{"compound": "clean p(2×2)-reconstructed Si₀.₅Ge₀.₅(100) surface with asymmetric dimers", "system": "C atom (bonded to 3 H and N; one of 2 alike) of intact adsorbed HNMe2, 0.82 nm⁻² coverage", "method": "PBEsol ΔSCF on r2SCAN+rVV10 geometries", "remark": "one random arrangement of the alloy", "EB(C 1s) (adsorbate-free surface E_vac = 0, calibrated to one experimental line) [eV]": 291.19}
{"compound": "OSiMe3- and OH-terminated amorphous SiO₂ (2.1 and 2.1 per nm², respectively)", "system": "C atom (in C11H20O2; bonded to 3 H and C; one of 6 alike) of reacted 2,2,6,6-tetramethyl-3,5-heptanedione (enol) (turned into C12H23O2 (with CH3 from the slab, on Si)), 0.69 nm⁻² coverage", "method": "r2SCAN ΔSCF on r2SCAN+rVV10 geometries", "remark": "its lab check passed, but had no case like this; one small patch, and a learned potential made the glass; the surface is metastable, as it has a lower form; other products may be lower", "EB(C 1s) (adsorbate-free surface E_vac = 0, calibrated to one experimental line) [eV]": 289.38}
{"compound": "hydroxylated α-Al₂O₃ (0001) facet with bridge-bonded OH at a surface concentration of 15.3/nm²", "system": "C atom (in a molecule with no bond to the surface; bonded to H and 2 C; one of 5 alike) of intact adsorbed SiPh(OMe)3, 0.73 nm⁻² coverage", "method": "HSE06 ΔSCF on r2SCAN+rVV10 geometries", "remark": "its lab check passed, but had no case like this", "EB(C 1s) (adsorbate-free surface E_vac = 0, calibrated to one experimental line) [eV]": 289.79}
{"compound": "beta-Si₃N₄ (0001) (clean surface)", "system": "C atom (bonded to H, 2 C and Pt; one of 2 alike) of intact adsorbed Pt(MeCp)Me3, 0.67 nm⁻² coverage", "method": "r2SCAN ΔSCF on r2SCAN+rVV10 geometries", "remark": "its lab check passed, but had no case like this; the surface is metastable, as it has a lower form; partly dissociated, with a bond stretched by over 18%; at best metastable, as a reacted form is lower", "EB(C 1s) (adsorbate-free surface E_vac = 0, calibrated to one experimental line) [eV]": 290.14}
{"compound": "bare Cu(100) slab", "system": "C atom (bonded to 3 H and Si; one of 3 alike) of intact adsorbed SiMe3Cl, 0.99 nm⁻² coverage", "method": "RPBE ΔSCF on r2SCAN+rVV10 geometries", "remark": "its lab check passed, but had no case like this; the hole is probably overscreened in this small cell", "C 1s core-level binding energy relative to EF (calibrated against one experimental peak) [eV]": 284.61}
{"compound": "bare Ru(0001) slab", "system": "C atom (bonded to O and 2 C, and to Ru of the surface; C-O 1.30 Å, C-C 1.46 to 1.49 Å, C-surface Ru 2.48 Å) of intact adsorbed Ru(acac)3, 0.63 nm⁻² coverage", "method": "RPBE ΔSCF on r2SCAN+rVV10 geometries", "remark": "its lab check passed, but had no case like this; partly dissociated, with a bond stretched by over 18%", "C 1s core-level binding energy relative to EF (calibrated against one experimental peak) [eV]": 285.90}
{"compound": "hydroxylated anatase TiO2(001), with 4.7 terminal OH per nm²", "system": "C atom (in C5H9N2, which has no bond to the surface; bonded to 3 H and N; one of 2 alike) of reacted 1,3-dimethylimidazol-2-ylidene (turned into C5H9N2 (with H from the slab, with no bond to the surface)), coverage 0.78 per nm²", "method": "HSE06 ΔSCF on r2SCAN+rVV10 geometries", "remark": "the real surface's full reconstruction is left out; other products may be lower", "EB(C 1s) (adsorbate-free surface E_vac = 0, calibrated to one experimental line) [eV]": 292.53}
{"compound": "clean monoclinic HfO₂(1̄11) surface", "system": "C atom (bonded to 3 H and N; C-N 1.46 Å) of intact adsorbed Sn(NMe2)4, 0.76 nm⁻² coverage", "method": "r2SCAN ΔSCF on r2SCAN+rVV10 geometries", "remark": "its lab check passed, but had no case like this", "EB(C 1s) (adsorbate-free surface E_vac = 0, calibrated to one experimental line) [eV]": 290.86}